Formula, Space group, System, Theory, Remark, Highest-frequency Γ mode without LO–TO splitting [cm-1]
monoclinic CaAuInGa, #12, -, DFT (PBEsol), without LO-TO splitting, 202
In5N2PSbAs, Cm, -, DFT (PBEsol), without LO-TO splitting, 476
orthorhombic In₂Al₂NP₃, #38, -, MACE-MPA-0+D3(BJ) (machine-learned potential), without LO-TO splitting, 570
orthorhombic ordered Sn₀.₁₂₅Ge₀.₆₂₅Si₀.₂₅, #35, -, DFT (PBEsol), without LO-TO splitting, 374
rhombohedral SrRhF₆, #148, -, r2SCAN meta-GGA, without LO-TO splitting, 600
In2Al2N3As, Pmm2, -, PET-OMAD-S (machine-learned potential), without LO-TO splitting, 621
orthorhombic SrAg₂GeS₄, #23, -, DFT (PBEsol), without LO-TO splitting, 384
hexagonal VMoSe₂Te₂, #187, -, rVV10, without LO-TO splitting, 312
cubic V₆PtMg, #200, -, DFT (PBEsol), without LO-TO splitting, 380
RbPBr6, C2/m, +3% biaxial strain in the (001) plane, HSE06 hybrid DFT, without LO-TO splitting, 370
monoclinic In₃GaP₃As, #8, -, MACE-MPA-0 (machine-learned potential), without LO-TO splitting, 327
NiAs-type titanium monosulphide, -, -, DFT (PBEsol), without LO-TO splitting, 362
vacancy-ordered double perovskite cesium hexabromohafnate, -, -, N12, without LO-TO splitting, 198
D022 VNi3, I4/mmm, +3.38% shear strain between [100] and [001], DFT (PBEsol), without LO-TO splitting, 281
monoclinic ordered KTe₀.₅Se₁.₅, #9, -, MACE-MPA-0 (machine-learned potential), without LO-TO splitting, 209
Na2InGaH4, Amm2, +0.8% uniaxial strain along [001], r2SCAN meta-GGA, without LO-TO splitting, 1667
hexagonal LiSr₂CuAs₂, #187, -, PET-MAD-S 1.6 (machine-learned potential), without LO-TO splitting, 419
tetragonal CdIn₂SiN₄, #121, -, r2SCAN meta-GGA, without LO-TO splitting, 790
triclinic AlInGa₂S₄Se₂, #1, +2.4% uniaxial deformation along [010], r2SCAN meta-GGA, without LO-TO splitting, 431
hexagonal SnHgSeTe, #186, -, r2SCAN+rVV10, without LO-TO splitting, 187
monoclinic SrCdH₂O₂F₂, #6, fixed CaCdH₂O₂F₂ cell, DFT (PBEsol), without LO-TO splitting, 3327
rhombohedral Mg₂InNbO₆, #146, -, DFT (PBEsol), without LO-TO splitting, 737
cubic La₃YO, #221, pressure: 0.5 GPa, DFT-LDA, without LO-TO splitting, 315
triclinic CuGeF₆, #2, (001) plane strained biaxially by -0.5%, SevenNet-0 (machine-learned potential), without LO-TO splitting, 588